First-principles data

Crystal & Symmetry & Functional & Remark & Mixing energy relative to ZrNbI$_6$ and TiNbI$_6$ in the P$\bar{3}$1m structure [meV atom⁻¹] \\
\hline
monoclinic Nb$_2$TiZrI$_{12}$ & C2/m, #12 & PET-OMat-S (machine-learned potential) & doubtful: it includes the strain energy of another functional's geometry & -0.033 \\